## orthorhombic Ti₂S (Pnnm), interstitial H
r²SCAN results
binding energy of one added H atom: 0.67 eV
volume that one added H atom takes up: 1.2 Å³
change of the cell's net moment with one H atom added: 0.00 μB

## trigonal LiEuCu₂Ge₂ (P3̄m1)
r²SCAN results
net moment: 0.0 μB/atom

## hexagonal Ca₂La₃Ge₃ (P6₃/mcm)
r²SCAN results
density: 5.05 g/cm³
energy above competing phases: 0 meV/atom
states at Fermi level: 0.11 per eV per atom

## BeAl2SiN4 (Pc)
HSE results
energy of formation: -1.4 eV/atom

## cubic PtAg₃ (Pm3̄m), (1 1 0) slab
r²SCAN results
surface energy: 1.3 J/m2

## Y2Bi2O (C2/m)
r²SCAN+rVV10 results
remark: another defect is cheaper
energy of the cheapest swap of two unlike atoms: 3.35 eV

## hexagonal NdPdP (P6₃/mmc), temperature: 1200
PET-OMat results
difference between the largest and the smallest expansion along the cell's axes, from 300 K to 1200 K, in dynamics under a universal potential: 0.6 10⁻⁶/K

## monoclinic RuSi₁₅C₁₆ (Cm)
r²SCAN results
computed band gap: 1.3 eV

## rhombohedral Sc₄GeS₂ (R3̄m)
r²SCAN results
bulk modulus: 77 GPa

## CdIn2SiSb4 (I-42m)
HSE06+D3 results
volume: 31 Å³/atom

## rhombohedral arsenic triselenide (As₂Se₃) (R3̄m)
r²SCAN+D4 results
density: 5.53 g/cm³
energy above competing phases: 43 meV/atom
lab value: As2Se3 (amorphous, glass): density = 4.64 g/cm³

## orthorhombic ZrNiSi (Pnma)
r²SCAN+rVV10 results
energy of formation: -0.9 eV/atom